DFT results

According to r2SCAN, orthorhombic GeSe has a calculated energy band gap of 1.03 eV. Experiment gives GeSe (Pnma) a band gap of 1.16 eV (orthorhombic).

According to evGW@r2SCAN, OsCl$_4$ (Cmmm) (+2% biaxial strain parallel to (001), zero out-of-plane strain) has a calculated energy band gap of 3.11 eV.

At the r2SCAN level, Ag5Pd3Al (Imm2) (+1.2% biaxial strain in the (010) plane) shows a density of states within about 0.2 eV of the Fermi energy of 0.283 states/eV per atom, an elastic strain energy of 2.339 meV per atom and an average in-plane stress (tensile positive) of 2.019 GPa.

At the MACE-MPA-0 (machine-learned potential) level, Ni$_3$Mg$_3$P$_4$ (P$\bar{4}$3m) shows an atomic volume of 16.6 Å³ per atom.